DFT results

Task: estimate the PBEsol result for the P_N defect in Co2CaB2N in I4/mmm (1 in 5).
Answer: electronic density of states near the Fermi level (within about 0.4 eV) 0.727 states/eV per atom, near-EF spin polarization -15.67 %, total spin moment per cell 1.407 μ_B and largest atomic spin magnetic moment 0.250 μ_B

Q: What does PBEsol give for Sr3Pd7Ag2 in C2/m?
A: The electronic density of states near the Fermi level (within about 0.4 eV) is 0.437 states/eV per atom.

Q: What does PBEsol give for Rh2RuZr3 in P-3m1?
A: The electronic density of states near the Fermi level (within about 0.4 eV) is 0.857 states/eV per atom.

Q: What does AM05 give for P substituting for C in HfZr2CN2 in I4/mmm (1 in 5)?
A: The electronic density of states near the Fermi level (within about 0.4 eV) is 0.286 states/eV per atom.

Task: estimate the PBEsol result for GaCu2Zr in Fm-3m.
Answer: electronic density of states near the Fermi level (within about 0.4 eV) 0.299 states/eV per atom

Task: estimate the BLYP result for W4PtCuAl10 in I4/mmm.
Answer: electronic density of states near the Fermi level (within about 0.4 eV) 0.359 states/eV per atom

Task: estimate the r²SCAN+rVV10+SOC result for MoPd6Zn in P4/mmm.
Answer: electronic density of states near the Fermi level (within about 0.4 eV) 0.562 states/eV per atom

Q: What does rMS-RPBEl give for Hf substituting for Ca in CaY3 in P63/mmc (1 in 6)?
A: The electronic density of states near the Fermi level (within about 0.4 eV) is 1.686 states/eV per atom.